DFT results

formula  case  theory  remark  result
amorphous 2:1:3 indium-gallium-zinc oxide  Zn atom (bonded to 4 O; 3.96 Å from the defect) at an O vacancy (charge 0; the missing O was bonded to 2 In, 1 Ga and 1 Zn; nearest metals In at 1.7 Å, Zn at 1.9 Å, Ga at 2.1 Å, In at 2.7 Å and Zn at 3.7 Å)  LAK on r2SCAN geometries  such values missed their lab check; a learned potential made the glass  ⁶⁷Zn NMR quadrupolar coupling parameter C_Q 25.4 MHz
amorphous In-Ga-Zn oxide (In:Ga:Zn = 1:4:1)  Zn atom (bonded to 4 O at 1.94 to 2.06 Å), defect-free, quenched sample 7  LAK on r2SCAN geometries  such values missed their lab check; a learned potential made the glass  ⁶⁷Zn NMR quadrupolar coupling parameter C_Q -22.6 MHz
amorphous Ga-Zn oxide (Ga:Zn = 1:5)  Zn atom (bonded to 4 O at 1.96 to 2.12 Å) (the higher in coupling of 2 such), defect-free, quenched sample 4  LAK on r2SCAN geometries  such values missed their lab check; a learned potential made the glass  ⁶⁷Zn NMR quadrupolar coupling parameter C_Q 39.1 MHz
amorphous oxide of In and Zn in the atomic ratio 1:5  Zn atom (bonded to 4 O; 2.88 Å from the defect) at an O vacancy holding two H (charge +2; as one H on metal and a hydroxyl; the missing O was bonded to 2 In and 2 Zn; nearest metals Zn at 1.9 Å, Zn at 1.9 Å, In at 2.6 Å, In at 2.9 Å and Zn at 3.3 Å)  HSE06 on r2SCAN geometries  such values missed their lab check; a learned potential made the glass  ⁶⁷Zn NMR quadrupolar coupling parameter C_Q 24.1 MHz
amorphous 2:1:2 indium-gallium-zinc oxide  Zn atom (bonded to 4 O; 2.53 Å from the defect) at interstitial H (charge +1; as a hydroxyl; nearest metals Zn at 2.5 Å, In at 2.6 Å, In at 2.7 Å, Zn at 2.9 Å and In at 3.1 Å)  HSE06 on r2SCAN geometries  such values missed their lab check; a learned potential made the glass  ⁶⁷Zn NMR quadrupolar coupling parameter C_Q -16.7 MHz
amorphous oxide of In and Zn in the atomic ratio 1:3  Zn atom (bonded to 3 O and 1 H; to 3 O without the defect; 1.66 Å from the defect) at an O vacancy with one H 3.0 Å away (charge -1; as H on metal; the missing O was bonded to 1 In and 3 Zn; the metals nearest to the vacant site are Zn at 1.4 Å, Zn at 1.5 Å, In at 2.1 Å, Zn at 2.5 Å and Zn at 3.2 Å)  HSE06 on r2SCAN geometries  such values missed their lab check; a learned potential made the glass; it may ionize in a larger cell; metals trap two of the electrons, and in HSE06 such forms are almost never as stable as charge +1  ⁶⁷Zn NMR quadrupolar coupling parameter C_Q 45.5 MHz
amorphous oxide of Ga and Zn in the atomic ratio 1:2  Zn atom (bonded to 5 O; 3.12 Å from the defect) at interstitial H (charge -1; as a hydroxyl; nearest metals Zn at 2.4 Å, Zn at 2.4 Å, Ga at 2.5 Å, Zn at 2.9 Å and Zn at 3.1 Å)  r2SCAN  such values missed their lab check; a learned potential made the glass; metals trap two of the electrons, and in HSE06 such forms are almost never as stable as charge +1; includes a lasting rearrangement of the glass  ⁶⁷Zn NMR quadrupolar coupling parameter C_Q 15.5 MHz; electric field gradient asymmetry parameter 0.50
a-InGaZnO4 obtained at a quenching rate of 3 K ps⁻¹  Zn atom (bonded to 5 O; 3.15 Å from the defect) at interstitial H (charge +1; as a hydroxyl; nearest metals Ga at 2.5 Å, In at 2.7 Å, Ga at 2.9 Å, In at 3.1 Å and Zn at 3.1 Å)  LAK on r2SCAN geometries  such values missed their lab check; a learned potential made the glass  ⁶⁷Zn NMR quadrupolar coupling parameter C_Q -14.3 MHz
amorphous oxide of Ga and Zn in the atomic ratio 2:1  Zn atom (bonded to 5 O; to 4 O without the defect; 2.81 Å from the defect) at interstitial H (charge -1; as H on metal; nearest metals Ga at 1.6 Å, Ga at 2.7 Å, Zn at 2.8 Å, Zn at 3.0 Å and Ga at 3.0 Å)  r2SCAN  such values missed their lab check; a learned potential made the glass; usually not the lowest form at this charge; includes a lasting rearrangement of the glass  ⁶⁷Zn NMR quadrupolar coupling parameter C_Q 27.1 MHz; electric field gradient asymmetry parameter 0.69
amorphous 4:2:3 indium-gallium-zinc oxide  Zn atom (bonded to 4 O; 3.70 Å from the defect) at an O vacancy holding one H (charge -1; as H on metal; the missing O was bonded to 1 In, 1 Ga and 2 Zn; nearest metals Zn at 1.6 Å, Ga at 1.7 Å, Zn at 2.0 Å, In at 2.6 Å and Zn at 3.2 Å)  r2SCAN  such values missed their lab check; a learned potential made the glass; it may ionize in a larger cell; metals trap two of the electrons, and in HSE06 such forms are almost never as stable as charge +1  ⁶⁷Zn NMR quadrupolar coupling parameter C_Q 23.7 MHz; electric field gradient asymmetry parameter 0.76
amorphous 2:1:1 indium-gallium-zinc oxide  Zn atom (bonded to 4 O; 3.11 Å from the defect) at an O vacancy holding one H (charge -1; as H on metal; the missing O was bonded to 3 In and 1 Zn; nearest metals In at 1.8 Å, In at 2.1 Å, Zn at 2.2 Å, In at 2.3 Å and Ga at 3.2 Å)  HSE06 on r2SCAN geometries  such values missed their lab check; a learned potential made the glass; it may ionize in a larger cell; metals trap two of the electrons, and in HSE06 such forms are almost never as stable as charge +1  ⁶⁷Zn NMR quadrupolar coupling parameter C_Q -13.8 MHz
amorphous 5:1:3 indium-gallium-zinc oxide  Zn atom (with a share of the trapped electrons; neighbours O at 1.98, 2.00 and 2.04 Å; nearest metal In at 2.58 Å; 2.99 Å from the defect) at interstitial H (charge -1; as a hydroxyl; nearest metals In at 2.5 Å, In at 2.6 Å, In at 2.6 Å, Ga at 2.7 Å and Zn at 3.0 Å)  HSE06 on r2SCAN geometries  such values missed their lab check; a learned potential made the glass; it may ionize in a larger cell; metals trap two of the electrons, and in HSE06 such forms are almost never as stable as charge +1; the sign means little, as η is near 1  ⁶⁷Zn NMR quadrupolar coupling parameter C_Q -11.8 MHz; electric field gradient asymmetry parameter 0.98
amorphous 1:3:2 indium-gallium-zinc oxide  Zn atom (bonded to 4 O; 3.46 Å from the defect) at an O vacancy with one H 3.9 Å away (charge -1; as H on metal; the missing O was bonded to 2 Ga and 1 Zn; the metals nearest to the vacant site are Zn at 1.2 Å, Ga at 1.8 Å, Ga at 2.2 Å, Zn at 3.1 Å and Zn at 3.6 Å)  r2SCAN  such values missed their lab check; a learned potential made the glass; metals trap two of the electrons, and in HSE06 such forms are almost never as stable as charge +1; includes a lasting rearrangement of the glass  ⁶⁷Zn NMR quadrupolar coupling parameter C_Q -19.3 MHz; electric field gradient asymmetry parameter 0.73
amorphous 5:1:6 indium-gallium-zinc oxide  Zn atom (bonded to 4 O; 3.23 Å from the defect) at an O vacancy (charge 0; the missing O was bonded to 3 In and 1 Zn; nearest metals Zn at 1.6 Å, In at 2.1 Å, In at 2.3 Å, In at 2.8 Å and In at 2.9 Å)  HSE06 on r2SCAN geometries  such values missed their lab check; a learned potential made the glass; the sign means little, as η is near 1  ⁶⁷Zn NMR quadrupolar coupling parameter C_Q 17.4 MHz
amorphous 3:1:2 indium-gallium-zinc oxide  Zn atom (bonded to 4 O; 3.88 Å from the defect) at an O vacancy with one H 2.8 Å away (charge -1; as H on metal; the missing O was bonded to 1 In, 1 Ga and 2 Zn; the metals nearest to the vacant site are Ga at 1.5 Å, In at 1.8 Å, Zn at 2.7 Å, Zn at 2.9 Å and Zn at 3.0 Å)  LAK on r2SCAN geometries  such values missed their lab check; a learned potential made the glass; it may ionize in a larger cell; metals trap two of the electrons, and in HSE06 such forms are almost never as stable as charge +1  ⁶⁷Zn NMR quadrupolar coupling parameter C_Q 15.3 MHz
amorphous 2:3:1 indium-gallium-zinc oxide  Zn atom (bonded to 4 O at 1.86 to 2.05 Å), quenched, defect-free, sample ID 5  LAK on r2SCAN geometries  such values missed their lab check; a learned potential made the glass  ⁶⁷Zn NMR quadrupolar coupling parameter C_Q 27.0 MHz
amorphous 1:1:2 indium-gallium-zinc oxide  Zn atom (bonded to 5 O; 3.91 Å from the defect) at an O vacancy (charge 0; the missing O was bonded to 2 Ga and 1 Zn; nearest metals Zn at 1.5 Å, Ga at 1.8 Å, Ga at 2.1 Å, Zn at 3.1 Å and Zn at 3.3 Å)  HSE06 on r2SCAN geometries  such values missed their lab check; a learned potential made the glass; includes a lasting rearrangement of the glass; the sign means little, as η is near 1  ⁶⁷Zn NMR quadrupolar coupling parameter C_Q 28.6 MHz
amorphous Ga-Zn oxide (Ga:Zn = 1:1)  Zn atom (bonded to 4 O; 3.64 Å from the defect) at interstitial H (charge -1; as H on metal; nearest metals Zn at 1.6 Å, Zn at 1.7 Å, Ga at 2.8 Å, Ga at 3.3 Å and Zn at 3.4 Å)  HSE06 on r2SCAN geometries  such values missed their lab check; a learned potential made the glass; usually not the lowest form at this charge; includes a lasting rearrangement of the glass  ⁶⁷Zn NMR quadrupolar coupling parameter C_Q 20.5 MHz
amorphous 3:2:1 indium-gallium-zinc oxide  Zn atom (bonded to 5 O at 1.96 to 2.20 Å), quenched, defect-free, sample ID 6  LAK on r2SCAN geometries  such values missed their lab check; a learned potential made the glass  ⁶⁷Zn NMR quadrupolar coupling parameter C_Q 30.8 MHz
amorphous In-Zn oxide (In:Zn = 2:1)  Zn atom (bonded to 4 O; to 5 O without the defect; 2.24 Å from the defect) at an O vacancy holding one H (charge +1; as H on metal; the missing O was bonded to 3 In and 1 Zn; nearest metals In at 2.0 Å, Zn at 2.2 Å, In at 2.2 Å, In at 2.7 Å and Zn at 3.3 Å)  HSE06 on r2SCAN geometries  such values missed their lab check; a learned potential made the glass  ⁶⁷Zn NMR quadrupolar coupling parameter C_Q 27.1 MHz
amorphous oxide of In and Zn in the atomic ratio 1:2  Zn atom (bonded to 4 O; 2.15 Å from the defect) at an O vacancy (charge +2; the missing O was bonded to 5 Zn; nearest metals Zn at 2.0 Å, Zn at 2.1 Å, Zn at 2.1 Å, Zn at 2.5 Å and Zn at 2.5 Å)  r2SCAN  such values missed their lab check; a learned potential made the glass; includes a lasting rearrangement of the glass  ⁶⁷Zn NMR quadrupolar coupling parameter C_Q 22.6 MHz; electric field gradient asymmetry parameter 0.38
amorphous oxide of In and Zn in the atomic ratio 1:1  Zn atom (bonded to 4 O; 3.66 Å from the defect) (the lower in coupling of 2 such) at an O vacancy holding one H (charge -1; as H on metal; the missing O was bonded to 1 In and 2 Zn; nearest metals Zn at 1.7 Å, Zn at 1.9 Å, In at 2.1 Å, Zn at 3.3 Å and Zn at 3.5 Å)  HSE06 on r2SCAN geometries  such values missed their lab check; a learned potential made the glass; it may ionize in a larger cell; metals trap two of the electrons, and in HSE06 such forms are almost never as stable as charge +1  ⁶⁷Zn NMR quadrupolar coupling parameter C_Q -21.1 MHz
amorphous 1:3:6 indium-gallium-zinc oxide  Zn atom (bonded to 4 O; 3.13 Å from the defect) at interstitial H (charge -1; as a hydroxyl; nearest metals Zn at 2.4 Å, Zn at 2.4 Å, Ga at 2.6 Å, In at 2.7 Å and Ga at 3.0 Å)  r2SCAN  such values missed their lab check; a learned potential made the glass; metals trap two of the electrons, and in HSE06 such forms are almost never as stable as charge +1; includes a lasting rearrangement of the glass  ⁶⁷Zn NMR quadrupolar coupling parameter C_Q 17.5 MHz; electric field gradient asymmetry parameter 0.79
amorphous 3:1:1 indium-gallium-zinc oxide  Zn atom (bonded to 4 O; 3.99 Å from the defect) at an O vacancy (charge +2; the missing O was bonded to 1 In and 2 Ga; nearest metals Ga at 2.1 Å, Ga at 2.2 Å, In at 2.8 Å, In at 3.4 Å and In at 3.5 Å)  r2SCAN  such values missed their lab check; a learned potential made the glass  ⁶⁷Zn NMR quadrupolar coupling parameter C_Q -11.1 MHz; electric field gradient asymmetry parameter 0.64
amorphous oxide of In and Zn in the atomic ratio 5:1  Zn atom (bonded to 4 O at 1.93 to 1.99 Å), quenched, defect-free, sample ID 3  r2SCAN with semicore states  such values missed their lab check; a learned potential made the glass  ⁶⁷Zn NMR quadrupolar coupling parameter C_Q 19.4 MHz
amorphous 4:1:1 indium-gallium-zinc oxide  Zn atom (bonded to 5 O; 3.63 Å from the defect) at an O vacancy with one H 2.6 Å away (charge -1; as H on metal; the missing O was bonded to 3 In and 1 Zn; the metals nearest to the vacant site are Ga at 1.7 Å, In at 1.7 Å, In at 2.5 Å, In at 2.9 Å and Zn at 3.2 Å)  LAK on r2SCAN geometries  such values missed their lab check; a learned potential made the glass; metals trap two of the electrons, and in HSE06 such forms are almost never as stable as charge +1; the sign means little, as η is near 1  ⁶⁷Zn NMR quadrupolar coupling parameter C_Q -17.1 MHz
amorphous In-Ga-Zn oxide (In:Ga:Zn = 1:1:4)  Zn atom (bonded to 4 O; 3.24 Å from the defect) at an O vacancy holding two H (charge +2; as one H on metal and a hydroxyl; the missing O was bonded to 2 In and 2 Zn; nearest metals In at 1.9 Å, Zn at 2.1 Å, Zn at 2.2 Å, Ga at 3.1 Å and In at 3.2 Å)  HSE06 on r2SCAN geometries  such values missed their lab check; a learned potential made the glass  ⁶⁷Zn NMR quadrupolar coupling parameter C_Q 39.4 MHz